Nb3HfO6 (space group R-3, No. 148) by r²SCAN -> density-of-states mass of conduction electrons 11 m_e, effective density of states for electrons at T = 300 K 8.7e+20 cm⁻³, CB1–CB2 separation 0.78 eV, hole mass 2.8 m_e, hole density-of-states effective mass 3.0 m_e, valence-band effective DOS at 300 K 1.3e+20 cm⁻³